DFT results

rhombohedral In$_{7}$PAs$_{6}$ (R3), -1.5% isotropic strain within the (11-20) plane | PET-OMat-S (machine-learned potential) | cell volume per atom: 29 Å³/atom
rhombohedral VRbAs$_{2}$O$_{8}$ (R-3) | PBE+U | cell volume per atom: 17 Å³/atom
trigonal PbSi$_{7}$C$_{8}$ (P3m1) | MACE-MPA-0 (machine-learned potential) | cell volume per atom: 11 Å³/atom
monoclinic Ti$_{3}$ZrHf$_{2}$N$_{6}$ (Cm), +1% isotropic strain within the (001) plane | PBEsol | cell volume per atom: 11 Å³/atom
hexagonal ScBN$_{2}$ (P-62m) | rev-vdW-DF2 | cell volume per atom: 11 Å³/atom
orthorhombic WNbS$_{4}$ (Cmmm) | PET-OMAD-S (machine-learned potential) | cell volume per atom: 19 Å³/atom
monoclinic VTaSe$_{5}$ (Pm), at 6 gigapascals | PET-MAD-S 1.6+D3(BJ) (machine-learned potential) (remark: doubtful: it relaxed to a cell whose proportions differ from the given one's by over 8%) | cell volume per atom: 22 Å³/atom
hexagonal VNbN$_{2}$ (P-6m2) | MACE-MPA-0 (machine-learned potential) | cell volume per atom: 10 Å³/atom